{"compound": "SiMe3(NMe2) adsorbed on bare θ-TaN(0001), ending in Ta", "system": "coverage 1.12 per nm², reacted: split into SiC4H12N (on Ta), CH2 (on Ta) and H (on Ta), 1 Si-C and 1 C-H bonds opened", "method": "r2SCAN+rVV10", "remark": "this method missed its lab check; the surface is metastable, as it has a lower form; other products may be lower", "reactive adsorption energy from the gas (negative if exothermic) [eV]": -5.16}
{"compound": "amorphous Si₃N₄ with 4.3 NH₂ and 4.3 NH per nm², with adsorbed CO", "system": "coverage 0.86 per nm², reacted: its C on 1 N and 1 Si, inserted into a surface bond, and in the surface 1 Si-N bond opened", "method": "ωB97M-V//r2SCAN+rVV10", "remark": "not checked against measurements; one small patch, and a learned potential made the glass; the surface is metastable, as it has a lower form; other products may be lower", "reactive adsorption energy from the gas (negative if exothermic) [eV]": -0.54}
{"compound": "atomic H adsorbed on α-cristobalite SiO2(101) with 2.4 OSiMe3 and 2.4 OH per nm²", "system": "coverage 0.61 per nm², reacted: CH4 (with CH3 from the surface, unbound)", "method": "RPBE-D3//r2SCAN+rVV10", "remark": "not checked against measurements; one of several forms of this termination; other products may be lower", "reactive adsorption energy from the gas (negative if exothermic) [eV]": -1.26}
{"compound": "SiH(NMe2)3 adsorbed on bare Co(0001)", "system": "coverage 1.19 per nm², reacted: split into SiC6H18N3 (on Co) and H (on Co), 1 Si-H bond opened", "method": "rev-vdW-DF2", "remark": "the same calculation in r2SCAN+rVV10 missed its lab check; other products may be lower", "reactive adsorption energy from the gas (negative if exothermic) [eV]": -2.17}
{"compound": "Cl₂ adsorbed on the clean Rh(111) surface", "system": "coverage 1.01 per nm², reacted: split into 2 × Cl (on Rh), 1 Cl-Cl bond opened", "method": "rev-vdW-DF2", "remark": "the same calculation in r2SCAN+rVV10 missed its lab check", "reactive adsorption energy from the gas (negative if exothermic) [eV]": -4.32}
{"compound": "trifluoroacetylacetone (enol) adsorbed on bare TiN(100)", "system": "coverage 0.86 per nm², reacted: split into C5H5O2F2 (on Ti) and F (on Ti), 1 C-F bond opened", "method": "rev-vdW-DF2", "remark": "the same calculation in r2SCAN+rVV10 missed its lab check; other products may be lower", "reactive adsorption energy from the gas (negative if exothermic) [eV]": -3.55}
{"compound": "HfCp(NMe2)3 adsorbed on hydroxylated wurtzite ZnO(10-10), with 3.0 terminal OH, 3.0 bridging OH and 3.0 H2O per nm²", "system": "coverage 0.75 per nm², reacted: HfC11H24N3 (with H from the surface, on O)", "method": "r2SCAN+rVV10", "remark": "not checked against measurements; other products may be lower", "reactive adsorption energy from the gas (negative if exothermic) [eV]": -1.50}
{"compound": "acetylacetone (enol) adsorbed on aminated monoclinic HfO2(001), with 3.8 bridging NH2 and 3.8 bridging OH per nm²", "system": "coverage 0.95 per nm², reacted: split into C5H7O2 (on Hf) and H (on N), 1 O-H bond opened", "method": "ωB97M-V//r2SCAN+rVV10", "remark": "not checked against measurements; the surface is metastable, as it has a lower form; other products may be lower", "reactive adsorption energy from the gas (negative if exothermic) [eV]": -2.04}